Within r²SCAN, Ni at the Σ5 (001) twist boundary in face-centred cubic Rh (areal solute density 1/0.72 nm⁻²) (remark: not checked against measurements) is found to have a FS segregation energy with the solute in its most stable site on either fracture surface, substitutional site in bulk Rh as zero (negative = bound) of -0.17 eV.